compound	system	method	remark	bond dissociation energy at 0 K [eV]
the gas-phase dissociation SnCl4(NH3) → SnCl3(NH3) + Cl	-	CCSD(T)//ωB97X-D3(BJ)	not checked against measurements	3.44
gas-phase dissociation SiMe3(hfac) → SiMe3 + hfac	hfac: hexafluoroacetylacetonato	ωB97M-V//ωB97X-D3(BJ)	not checked against measurements	4.71
gas-phase dissociation PMe2(NEtMe) → PMe2 + NEtMe	-	B2GP-PLYP-D3(BJ)//ωB97X-D3(BJ)	not checked against measurements	2.89
gas-phase dissociation SbCl3(PMe3) → SbCl2(PMe3) + Cl	-	r²SCAN-D4//ωB97X-D3(BJ)	not checked against measurements	3.35
gas-phase dissociation BMe2(OPh) → BMe(OPh) + CH3	-	ωB97M-V//ωB97X-D3(BJ)	not checked against measurements	4.53
the gas-phase dissociation TaF4(NHMe) → TaF4 + NHMe	-	CCSD(T)//ωB97X-D3(BJ)	not checked against measurements	4.07
gas-phase dissociation NbF5(PMe3) → NbF4(PMe3) + F	-	ωB97M-V//ωB97X-D3(BJ)	not checked against measurements	5.32
the gas-phase dissociation ZrCl3(hfac) → ZrCl3 + hfac	hfac: hexafluoroacetylacetonato	PBE0-D3(BJ)//ωB97X-D3(BJ)	not checked against measurements	5.01
gas-phase dissociation CoCp(chd) → CoCp + chd	chd: 1,3-cyclohexadiene	PBE0-D3(BJ)//ωB97X-D3(BJ)	not checked against measurements	2.38
gas-phase dissociation Ti(C5Me5)H3 → TiH3 + C5Me5	-	PBE0-D3(BJ)//ωB97X-D3(BJ)	not checked against measurements	3.83
the gas-phase dissociation Fe(CO)3(PF3) → Fe(CO)3 + PF3	-	r²SCAN-D4//ωB97X-D3(BJ)	not checked against measurements; a ground state's spin is unsure	1.54
gas-phase dissociation Co(acac)(CO) → Co(CO) + acac	acac: acetylacetonato	r²SCAN-D4//ωB97X-D3(BJ)	not checked against measurements	4.60
the gas-phase dissociation Hf(CF3)(NMe2)3 → Hf(NMe2)3 + CF3	-	B2GP-PLYP-D3(BJ)//ωB97X-D3(BJ)	not checked against measurements	3.78
gas-phase dissociation Y(vinyl)3 → Y(vinyl)2 + C2H3	-	ωB97M-V//ωB97X-D3(BJ)	not checked against measurements	3.59
cleavage of the ScCl₂–NiPr₂ bond in gas-phase ScCl₂(NiPr₂)	-	B2GP-PLYP-D3(BJ)//ωB97X-D3(BJ)	not checked against measurements	4.28
gas-phase dissociation ZrCl3(dmae) → ZrCl2(dmae) + Cl	dmae: 2-dimethylaminoethoxo	r²SCAN-D4//ωB97X-D3(BJ)	not checked against measurements	4.97
gas-phase dissociation NbCl₅(py) → NbCl₄(py) + Cl	py: pyridine	PBE0-D3(BJ)//ωB97X-D3(BJ)	not checked against measurements	2.94
gas-phase dissociation SbMe2(OiPr) → SbMe(OiPr) + CH3	-	PBE0-D3(BJ)//ωB97X-D3(BJ)	not checked against measurements	2.45
gas-phase dissociation YCl2(OtBu) → YCl(OtBu) + Cl	-	CCSD(T)//ωB97X-D3(BJ)	not checked against measurements	5.30
the gas-phase dissociation GaCpMe2 → GaMe2 + Cp	-	CCSD(T)//ωB97X-D3(BJ)	not checked against measurements	3.04
gas-phase dissociation CrCp(CO)2(NO) → CrCp(CO)2 + NO	-	PBE0-D3(BJ)//ωB97X-D3(BJ)	not checked against measurements; the double hybrid and the other functionals disagree	2.45
gas-phase dissociation Co(EtCp)F → CoF + EtCp	-	r²SCAN-D4//ωB97X-D3(BJ)	not checked against measurements; a ground state's spin is unsure	3.54
the gas-phase dissociation PtF(acac) → PtF + acac	acac: acetylacetonato	ωB97M-V//ωB97X-D3(BJ)	not checked against measurements	3.61
the gas-phase dissociation PtMe3(NH2) → PtMe2(NH2) + CH3	-	B2GP-PLYP-D3(BJ)//ωB97X-D3(BJ)	not checked against measurements	2.05
the gas-phase dissociation BCl2(hfac) → BCl2 + hfac	hfac: hexafluoroacetylacetonato	B2GP-PLYP-D3(BJ)//ωB97X-D3(BJ)	not checked against measurements	5.58
the gas-phase dissociation Ti(GeH3)Cl3 → TiCl3 + GeH3	-	CCSD(T)//ωB97X-D3(BJ)	not checked against measurements; some of this molecule's thresholds have a large triples correction	1.79
gas-phase dissociation MoO2(NEtMe) → MoO(NEtMe) + O	-	CCSD(T)//ωB97X-D3(BJ)	not checked against measurements; some of this molecule's thresholds have a large triples correction	6.75
gas-phase dissociation SeMe(NHtBu) → Se(NHtBu) + CH3	-	PBE0-D3(BJ)//ωB97X-D3(BJ)	not checked against measurements	2.22
gas-phase decomplexation of tetrahydrofuran from Mo(CO)₅(thf)	thf: tetrahydrofuran	ωB97M-V//ωB97X-D3(BJ)	not checked against measurements	1.07
gas-phase dissociation La(NHMe)3 → La(NHMe)2 + NHMe	-	B2GP-PLYP-D3(BJ)//ωB97X-D3(BJ)	not checked against measurements	3.67
gas-phase dissociation GeH3(NEt2) → GeH2(NEt2) + H	-	CCSD(T)//ωB97X-D3(BJ)	not checked against measurements	3.38
gas-phase dissociation MnCp(CO)(SMe2) → MnCp(CO) + Me2S	-	r²SCAN-D4//ωB97X-D3(BJ)	not checked against measurements	1.06